| formula | symmetry | system | functional | theoretical energy gap [eV] |
|---|---|---|---|---|
| NbWSe$_{4}$ | P$\bar{6}$m2, #187 | ε$_{biax}$ = +2.4% in the (0001) plane | r²SCAN | 0.00 |
| Ba$_{3}$SrZr$_{2}$O$_{8}$ | Amm2, #38 | under uniaxial strain of +3% in the [001] direction, other dimensions fixed | HSE06@PBE | 5.11 |
| KNaTa$_{2}$Se$_{6}$ | P4/mmm, #123 | - | r²SCAN | 0.00 |
| HfZr$_{2}$TiO$_{8}$ | P2/m, #10 | ε$_{biax}$ = +1% in the (001) plane | r²SCAN | 2.70 |